Simulation summary

RPBE on rescaled PBEsol geometries predicts that molybdenum as a solute on the (111) face of iridium in Fm-3m (substitutional Mo in the topmost Ir layer midway between close-packed steps (type B, triangular microfacet), Mo–Mo spacing 8.1 Å in the step direction, unreconstructed vicinal (332) with 12.5 Å terraces) has a magnetic moment of Mo of 0.0 μB.